First-principles data

Within DD-PBE0 on HSE06 geometries, Sc on Al's site next to a vacancy of N in wurtzite AlN [P63mc] (charge +2, spin 1/2, about Cs symmetry, nucleus: Sc with 3 N at 2.01 to 2.06 Å, part of the defect and with the most spin) (remark: transition-metal guests' couplings missed their lab check) is found to have an isotropic ⁴⁵Sc hyperfine coupling a of 191 MHz and an axial ⁴⁵Sc hyperfine coupling b (A∥ = a + 2b) of 25.0 MHz.

Sc on Hf's site next to Ta on Hf's site in HfZrO4 [Pc] (polar orthorhombic phase, Hf and Zr in alternate (001) planes, charge +1, spin 1/2, about C1 symmetry, nucleus: Sc with 7 O at 2.11 to 2.42 Å, part of the defect, 2.16 Å from the atom with the most spin) was studied in r2SCAN on HSE06 geometries (remark: transition-metal guests' couplings missed their lab check), where its isotropic ⁴⁵Sc hyperfine coupling a equals -16.6 MHz and its axial ⁴⁵Sc hyperfine coupling b (A∥ = a + 2b) equals -0.29 MHz.

Mg on Si's site next to Sc on Si's site in 4H-SiC [P63mc] (4H polytype, charge 0, spin 3/2, on the hexagonal site of Si and the quasi-cubic site of Si, about Cs symmetry, nucleus: Sc with 4 C at 2.10 to 2.15 Å, part of the defect, 2.1 Å from the atom with the most spin) was studied in hybrid DFT (HSE06) (remark: transition-metal guests' couplings missed their lab check; the ground state is unsure), where its isotropic ⁴⁵Sc hyperfine coupling a equals 11.5 MHz and its axial ⁴⁵Sc hyperfine coupling b (A∥ = a + 2b) equals 7.66 MHz.

A Sc substitutional on Zr neighboring a C substitutional on O in monoclinic zirconia (charge 0, spin 1/2, on the O site with 3 Zr at a mean 2.09 Å, about C1 symmetry, nucleus: Sc with 6 O at 2.07 to 2.26 Å and 1 C at 2.30 Å, part of the defect, 2.3 Å from the atom with the most spin) was studied in hybrid DFT (HSE06) (remark: transition-metal guests' couplings missed their lab check; this charge is never the stable one), where its isotropic ⁴⁵Sc hyperfine coupling a equals 1.39 MHz and its axial ⁴⁵Sc hyperfine coupling b (A∥ = a + 2b) equals 8.25 MHz.

A vacant Ga site neighboring a Sc substitutional on Ga in wurtzite gallium nitride (charge -2, spin 1/2, about C1 symmetry, nucleus: Sc with 4 N at 1.94 to 2.17 Å, part of the defect, 4.59 Å from the atom with the most spin) was studied in r2SCAN on HSE06 geometries (remark: transition-metal guests' couplings missed their lab check), where its isotropic ⁴⁵Sc hyperfine coupling a equals -0.30 MHz and its axial ⁴⁵Sc hyperfine coupling b (A∥ = a + 2b) equals -0.38 MHz.